Computed values

Pa<sub>3</sub>Sb<sub>4</sub> (space group I-43d), substitutional Zr on the Pa site (Zr<sub>Pa</sub>), 16.7% Zr by LAK (remark: doubtful: the result may have an error that comes from the set-up or the analysis) -> DOS near E<sub>F</sub> (about ±0.4 eV) 1.814 states/eV per atom
Sr<sub>2</sub>CaTa<sub>3</sub>O<sub>9</sub> (space group P4/mmm), neutral O vacancy defect (Vac<sub>O</sub>) (site 1 of 4), 30-atom cell by GGA-PBEsol -> DOS near E<sub>F</sub> (about ±0.4 eV) 0.274 states/eV per atom
SrAuSi<sub>3</sub> (space group I4mm), neutral N in an interstitial position (N<sub>i</sub>), under +0.75% of biaxial strain in the (001) plane (on the ordered crystal's own axes), 25-atom cell by GGA-PBEsol -> DOS near E<sub>F</sub> (about ±0.4 eV) 0.277 states/eV per atom
Lu2AlGaB8 (space group Amm2), neutral Ga-on-Lu antisite, 24-atom cell by GGA-PBEsol -> DOS near E<sub>F</sub> (about ±0.4 eV) 0.159 states/eV per atom
Tl<sub>2</sub>VCS (space group P-6m2), substitutional P on the C site (P<sub>C</sub>), 1 in 7 by r²SCAN -> DOS near E<sub>F</sub> (about ±0.4 eV) 0.241 states/eV per atom, spin polarisation near the Fermi level 50.43 %, M<sub>tot</sub> per cell 7.713 μB, maximum atom-resolved spin moment 1.120 μB
TiSnSe<sub>4</sub> (space group P-3m1), substitutional Bi on the Se site (Bi<sub>Se</sub>) (next to 3 Sn), 25% Bi by PBE+D3(BJ) -> DOS near E<sub>F</sub> (about ±0.4 eV) 0.452 states/eV per atom
HfZrN (space group Pmn21) by r²SCAN+SOC -> DOS near E<sub>F</sub> (about ±0.4 eV) 0.415 states/eV per atom
Li<sub>2</sub>CdSnGe<sub>2</sub> (space group R3m), neutral Ge antisite on the Sn site (Ge<sub>Sn</sub>), 24-atom cell by GGA-PBEsol -> DOS near E<sub>F</sub> (about ±0.4 eV) 0.203 states/eV per atom